Computed values

bare Ru(0001) surface, reacted RuCpEt(CO)2 (split into C8H10ORu (on Ru) and CO (on Ru)), adsorbed at a surface density of 0.99 × 10¹⁴ per cm²; r2SCAN on r2SCAN+rVV10 geometries (remark: other products may be lower); Φ_(surface+adsorbate) 4.18 eV